First-principles data

TlPbF3 [P4/nmm]
functional: r2SCAN+rVV10
mass per unit volume: 8.25 g/cm³
E_compound − E_competing phases: 16 meV/atom
cohesion energy: 3.92 eV atom⁻¹

wurtz-stannite Li2CdGeS4
functional: DFT (PBE)
mass per unit volume: 3.11 g/cm³
E_compound − E_competing phases: -25 meV/atom
cohesion energy: 3.36 eV atom⁻¹